Calculated properties

Calculations on InHfSe2 [R3m] with r2SCAN+rVV10 yield an In 5s projected DOS at the Fermi level (states/eV per In atom) of 0.087, an In 5p projected DOS at the Fermi level (states/eV per In atom) of 0.57, a Hf 5d projected DOS at the Fermi level (states/eV per Hf atom) of 0.76 and a Se 4p projected DOS at the Fermi level (states/eV per Se atom) of 0.094.
Calculations on HfMo2Al2 [P4/mbm] with DFT-r2SCAN yield a Hf 5d projected DOS at the Fermi level (states/eV per Hf atom) of 0.38, a Mo 4d projected DOS at the Fermi level (states/eV per Mo atom) of 0.55 and an Al 3p projected DOS at the Fermi level (states/eV per Al atom) of 0.027.
Calculations on CaRh4Si3 [P4/mmm] with DFT-r2SCAN yield a Ca 3d projected DOS at the Fermi level (states/eV per Ca atom) of 0.25, a Rh 4d projected DOS at the Fermi level (states/eV per Rh atom) of 0.32 and a Si 3p projected DOS at the Fermi level (states/eV per Si atom) of 0.24.
With DFT-r2SCAN, we obtain for Ca2Ag3Sn [Fmmm] a Ca 3d projected DOS at the Fermi level (states/eV per Ca atom) of 0.29, an Ag 4d projected DOS at the Fermi level (states/eV per Ag atom) of 0.035, a Sn 5s projected DOS at the Fermi level (states/eV per Sn atom) of 0.038 and a Sn 5p projected DOS at the Fermi level (states/eV per Sn atom) of 0.62.